{"compound": "CsRb2MgBr5", "space_group": "Immm, orthorhombic", "method": "EV93", "remark": "doubtful", "hole mass (harmonic mean over directions) [m_e]": 2.640}
{"compound": "SrCaSSe", "space_group": "R3m, rhombohedral", "system": "neutral Se vacancy defect, supercell of 28 atoms", "method": "HSE06 hybrid DFT", "mean outward shift of the defect site's first shell of neighbours [Å]": -0.033, "largest shift of a host atom [Å]": 0.041}
{"compound": "tetragonal SrHfO3", "space_group": "I4/mcm, tetragonal", "system": "substitutional Mg on the Hf site, substitution level 1/8", "method": "r2SCAN meta-GGA", "computed widest gap near the Fermi level [eV]": 4.803, "computed gap between filled and empty levels [eV]": 0.000, "lab value": "undoped SrHfO3 (cubic perovskite, Pm-3m): band gap = 6.1 eV"}
{"compound": "Hf2Zn3In", "space_group": "Fmmm", "system": "neutral Zn vacancy (next to 6 Hf, 1 In and 4 Zn), 36-atom cell", "method": "HSE06 hybrid DFT", "density of states within about 0.4 eV of the Fermi level [states/eV per atom]": 0.398}
{"compound": "Ru2NiGeSi2", "space_group": "P4/mmm", "system": "(110) surface, 4.2 Å film", "method": "r2SCAN meta-GGA", "density of states within about 0.2 eV of the Fermi level [states/eV per atom]": 0.472}
{"compound": "CdSnWO6", "space_group": "P42nm", "system": "neutral O vacancy (4-fold site), 36-atom cell", "method": "DFT (PBEsol)", "computed widest gap near the Fermi level [eV]": 1.485, "computed gap between filled and empty levels [eV]": 1.485}
{"compound": "WN", "space_group": "P63mc, hexagonal", "method": "r2SCAN meta-GGA", "density of states within about 0.4 eV of the Fermi level [states/eV per atom]": 0.362}
{"compound": "EuFCl", "space_group": "P4/nmm, tetragonal", "system": "(100) slab, 8.0 Å thick layer", "method": "DFT (PBEsol)", "magnetic moment [μB per atom]": 2.33}
{"compound": "MgTiZn", "space_group": "P4/nmm, tetragonal", "system": "(001) slab, 10.3 Å thick layer", "method": "DFT-LDA", "work function [eV]": 3.80}
{"compound": "Sn5Ge7", "space_group": "P3", "system": "In substituting for Ge (next to 4 Sn), 1 in 21", "method": "vdW-DF2", "remark": "doubtful: it includes the strain energy of another functional's geometry", "substitution energy [eV]": 0.37}
{"compound": "BeAg2SiTeSe3", "space_group": "P1, triclinic", "method": "HSE06 hybrid DFT", "mean distance from Se to its 4 nearest neighbours [Å]": 2.478}
{"compound": "BaSrAl2", "space_group": "Cmcm, orthorhombic", "method": "rev-vdW-DF2", "remark": "doubtful: it includes the strain energy of another functional's geometry", "formation energy [eV per atom]": -0.21}
{"compound": "Cs2AgPbCl6", "space_group": "I4/m, tetragonal", "system": "neutral Ag antisite on the Cl site, 40-atom supercell, referenced to the pure elements", "method": "DFT (PBEsol)", "remark": "doubtful", "formation energy [eV]": 1.53}
{"compound": "TiVMoCo", "space_group": "F-43m, cubic", "system": "neutral Ti vacancy defect, 32-atom supercell, referenced to the pure elements", "method": "TM", "remark": "doubtful: it includes the strain energy of another functional's geometry", "formation energy [eV]": 3.70}
{"compound": "SnSeTe", "space_group": "C2/m, monoclinic", "system": "(100) slab, 5.8 Å thick layer", "method": "optB86b-vdW", "work function [eV]": 5.48}
{"compound": "CaZnGa3", "space_group": "I-4m2", "system": "(100) surface, 6.2 Å film", "method": "r2SCAN meta-GGA", "surface energy [J/m²]": 1.00}
{"compound": "CoSn4", "space_group": "P4/nbm, tetragonal", "system": "(101) slab, 8.3 Å thick layer", "method": "r²SCAN+rVV10", "density of states within about 0.2 eV of the Fermi level [states/eV per atom]": 0.536}
{"compound": "Ag2HgSnS3Te", "space_group": "Cm", "system": "(010) surface, 4.1 Å film", "method": "BEEF-vdW", "electron affinity [eV]": 5.09}
{"compound": "FeB4", "space_group": "Pnnm, orthorhombic", "system": "(010) slab, 10.5 Å thick layer", "method": "DFT-LDA", "remark": "doubtful: it includes the strain energy of another functional's geometry", "surface energy [J/m²]": 4.12}
{"compound": "Sr2SnO4", "space_group": "P42/ncm", "system": "S substituting for O (site 1 of 3), 1 in 16", "method": "DFT (PBEsol)", "substitution energy [eV]": 3.61}
{"compound": "Ti5In2N3", "space_group": "R-3m, rhombohedral", "method": "DFT-LDA", "density of states within about 0.4 eV of the Fermi level [states/eV per atom]": 0.529}
{"compound": "HgZn2Te3", "space_group": "I-4m2, tetragonal", "system": "(100) slab, 4.4 Å thick layer", "method": "HSE12", "computed band gap [eV]": 2.64}
{"compound": "Au2In2SnSb", "space_group": "P-4m2, tetragonal", "system": "substitutional Bi on the Sb site, substitution level 1/4", "method": "r2SCAN meta-GGA", "substitution energy [eV]": 0.02}
{"compound": "Ru2PtAl3", "space_group": "Cmmm, orthorhombic", "system": "(010) slab, 12.6 Å thick layer", "method": "HSE06 hybrid DFT", "remark": "doubtful: it includes the strain energy of another functional's geometry", "surface energy [J/m²]": 2.64}
{"compound": "SrMg2CrN4", "space_group": "Pmn21, orthorhombic", "method": "r²SCAN+rVV10", "remark": "doubtful", "electron effective mass [electron masses]": 2.50}
{"compound": "FeNiGe", "space_group": "P-62m, hexagonal", "method": "SevenNet-l3i5 (machine-learned potential)", "formation energy [eV per atom]": -0.21}
{"compound": "B1 ScS", "system": "substitutional Ba on the Sc site, substitution level 1/16", "method": "HSE06 hybrid DFT", "remark": "doubtful: it includes the strain energy of another functional's geometry", "substitution energy [eV]": 1.54}
{"compound": "Ta4Cr3C7", "space_group": "R3, rhombohedral", "system": "substitutional Hf on the Ta site (site 1 of 2), substitution level 1/8", "method": "HSE06 hybrid DFT", "density of states within about 0.4 eV of the Fermi level [states/eV per atom]": 0.116, "spin polarisation near the Fermi level [%]": -6.83, "net spin moment of the cell [μB]": 16.52, "largest spin moment on one atom [μB]": 2.600}
{"compound": "AuAl", "space_group": "Pnma", "system": "(010) surface, 3.5 Å film", "method": "r2SCAN meta-GGA", "work function [eV]": 4.38}
{"compound": "Sn2Te2Se", "space_group": "R-3m", "method": "DFT-LDA", "density of states within about 0.2 eV of the Fermi level [states/eV per atom]": 0.407}
{"compound": "BaPb7Si4O16", "space_group": "Pm, monoclinic", "method": "MACE-MPA-0 (machine-learned potential)", "remark": "doubtful: the cell and its end members may not have kept one structure", "energy of mixing from Ba2SiO4 and Pb2SiO4 in the Pnma structure [meV/atom]": -3.260}
{"compound": "NbRh3", "space_group": "Pm-3m, cubic", "system": "substitutional Ca on the Nb site, Ca doping level: 25%", "method": "DFT-LDA", "density of states within about 0.4 eV of the Fermi level [states/eV per atom]": 0.814}